PBE run on MgO3Si(100) slab in C2/m, no. 12, 5.2 Å thin film finished: surface energy = 0.88 J/m2